V_O near the m-HfO2(001)/a-SiO2 interface, z = 1.5 Å into m-HfO2, with z = 0 at interface 1
functional: TASK
remark: one site in one model; shallow levels aren't counted; the defect moves or rebonds away from this site; its rebonding leaves an atom further out short of a bond
stable charge with the Fermi level at the CBM of monoclinic HfO2: -2 e